DFT results

formula	system	method	Pd–O(carboxyl) bond length [Å]	d(Pd–N_amine) [Å]
aqueous [Pd(C<sub>2</sub>H<sub>4</sub>NO<sub>2</sub>)<sub>2</sub>] complex	square planar, singlet, ligand bound by 2 amine N and 2 carboxyl O; ligand, in any protonation state: glycinate	B3LYP-D4/C-PCM with no outer waters	2.019	2.055